Within TASK, a C vacancy near the interface of SiO2 on 4H-SiC(11-20) (site coordinated to 4 Si in the 4H-SiC layer, at a distance of 3.8 Å from interface 1) (remark: one site in one model; a metastable level in HSE06; the same calculation in HSE06 missed its lab check) is found to have a transition level above valence band of 4H-SiC (0/-1) of 2.60 eV and a transition level above valence band of 4H-SiC (-1/-2) of 2.42 eV.